Calculated properties

We ran WC on Cd4Pt4Si3Ge in Pm (remark: doubtful: it includes the strain energy of another functional's geometry) and found that its E$_{mix}$ (ref. CdPtSi and CdPtGe, both Pnma) is -0.158 meV/atom.